Computed values

β-trisilicon tetranitride, substitutional oxygen on the nitrogen site, Wyckoff position 2c, coordinated by 3 Si at an average distance of 1.73 Å; DD-RSH-CAM; minimum O–Si interatomic distance in charge state -1: 1.62 Å; O displacement from the ideal lattice site, charge state -1: 0.24 Å
GeSi3 (P-4m2, #115), interstitial oxygen atom, ordered alloy; DD-RSH-CAM; minimum O–Si interatomic distance in charge state 0: 1.60 Å